Q: What does GGA-PBEsol give for Ga4Sb3Bi (P1) (Cm order with 42% unlike pairs)?
A: The energy relative to the Pm order is 0.599 meV/atom.

Task: estimate the r²SCAN result for TaVSe$_4$ (#187).
Answer: magnetic moment 0.16 μB/atom

Q: What does GGA-PBEsol give for Sn$_3$TiSe$_8$ (#166)?
A: The density of states within about 0.4 eV of the Fermi level is 0.435 states/eV per atom.

Q: What does GGA-PBEsol give for cubic AlKO$_2$?
A: The density is 2.536 g/cm³, the mean distance to the nearest neighbour is 2.131 Å, the lattice constant a is 8.009 Å and the mean distance from the K site to its 20 nearest neighbours is 3.380 Å.
Experimentally, it has a = 7.69 Å (cubic, high-cristobalite related).

Task: estimate the GGA-PBEsol result for In$_2$Cd$_3$Ge$_3$C$_2$ (#187) (at 3 gigapascals).
Answer: density of states within about 0.2 eV of the Fermi level 0.333 states/eV per atom

Task: estimate the GGA-PBEsol result for Ti$_4$CN (#119) ((001)-plane biaxial strain: +1%).
Answer: volume 12.9 Å³/atom

Task: estimate the HSE06@PBE result for B6P (R-3m).
Answer: computed band gap 3.22 eV
When it is measured, the band gap is 3.3 eV (boron carbide type, 300 K, indirect, E perpendicular to c, optical absorption).

Q: What does Stillinger-Weber (force field) give for wurtzite CdSe (#186)?
A: The shear modulus (Hill average) is 31.29 GPa, the Young's modulus (Hill average) is 78.56 GPa, the elastic constant C11 is 97.10 GPa, the elastic constant C12 is 33.84 GPa, the elastic constant C13 is 29.64 GPa and the elastic constant C33 is 101.3 GPa.
In the lab, it shows a shear modulus of 15 GPa (polycrystal, 298 K), a Young's modulus of 41 GPa (polycrystal, 298 K), a C11 of 74.1 GPa, a C12 of 45.16 GPa (hexagonal, single crystal, 298 K), a C13 of 39.26 GPa (single crystal, 298 K) and a C33 of 83.6 GPa (hexagonal).